At the r²SCAN+U+rVV10 level, Ga2TiO4Se (C2/m, #12) shows an E_form of -2.18 eV/atom.
At the r2SCAN meta-GGA level, SrGePN3 (I-4, #82) shows a calculated smallest direct gap of 2.29 eV.
At the OFR2 level, VMn3 (Immm, #71) shows a largest local moment of 1.05 μB, a saturation magnetic polarisation Js of 0.47 T and a modulus of the electron spin polarization P(EF) of 38 %.
At the r2SCAN meta-GGA level, ZnTiN2 (zinc titanium nitride) (Cc, #9) shows a density ρ of 4.90 g/cm^3, a decomposition energy (negative if stable) of -52 meV atom⁻¹ and an E_coh of 4.99 eV/atom.
According to r2SCAN meta-GGA, the (110) Ag2TaSbO6 surface (C2/m, #12) has an E_surf of 0.79 J/m².
At the r2SCAN meta-GGA level, the (100) surface of AgInS2 (silver indium sulfide) (Fd-3m, #227) shows an E_surf of 0.39 J/m².
At the r²SCAN+rVV10 level, LiInPo2 (I-42d, #122) shows a calculated smallest direct gap of 1.02 eV.
At the HSE06 hybrid DFT level, β-krypton difluoride (P4_2/mnm, #136) shows a calculated smallest direct gap of 5.04 eV.
According to r2SCAN meta-GGA, Ga5Ge2Bi (P1) has an E_form of 0.10 eV/atom.
According to r2SCAN meta-GGA, PbZrF8 (I-4m2, #119) has a shear modulus of elasticity of 36 GPa and a modulus of elasticity of 94 GPa.
According to r²SCAN+U, MnTi2GeO6 (R3, #146) has an E_form of -2.54 eV/atom.
According to r2SCAN meta-GGA, RbLiCl2 (Cmcm) has a shear modulus of elasticity of 10 GPa and a modulus of elasticity of 26 GPa.
According to DFT (PBEsol), AlTaO4 (aluminum tantalate) (I4_1/a, #88) has a density ρ of 7.88 g/cm^3 and a decomposition energy (negative if stable) of 42 meV atom⁻¹. Measurements on AlTaO4 (alumotantite, Pbcn) find a density of 7.47 g/cm³.
At the r²SCANh level, MgAl6P4Te4 (F-43m) shows an E_form of -0.68 eV/atom.
At the r²SCAN+rVV10 level, InZrSbO6 (P321) shows a cell volume per atom of 12.1 Å3/atom.
At the r²SCAN+U+rVV10 level, VSiF7 (P-1, #2) shows a calculated electronic band gap of 1.34 eV.
According to r2SCAN meta-GGA, Ca3LaGaSb4 (P2_1/m, #11) has an E_form of -1.08 eV/atom.
At the r²SCAN+rVV10 level, HgZn3Se3S (Cm, #8) shows a calculated electronic band gap of 1.20 eV.
At the r2SCAN meta-GGA level, Cd3NiCr8S16 (Cc, #9) shows a magnetization M of 0.79 μB/atom.
At the r²SCAN+rVV10 level, FeGa2S5 (Pmn2_1, #31) shows a largest local moment of 3.20 μB, a saturation magnetic polarisation Js of 0.00 T and an energy change from FM to the most stable non-FM ordering of -167 meV per magnetic atom.
According to a study of an altermagnet's splitting in HSE06 (with r²SCAN+U's k-mesh correction), FeO (iron(II) oxide) (P2, #3) (remark: from a coarse k-mesh) has a HSE06 mean altermagnetic band splitting of 0.073 eV.
According to PBEsol+DMFT at 600 K, Ba4Sc2Cr4HfV2As2O8 (P4/mmm, #123) (double counting: following, bands: pbesol, kelvin: 600) has a spectral weight on magnetic ions normalised to the total at the poorer edge of the DMFT energy gap, assigned 0 if there is no gap or a broad band sets it of 0.00 %.
At the HSEsol level, LiBaAs (P-6m2, #187) shows a magnetization M of 0.00 μB/atom.
At the r²SCAN+rVV10 level, BeSnBi2 (P3m1, #156) shows a cell volume per atom of 28.4 Å3/atom.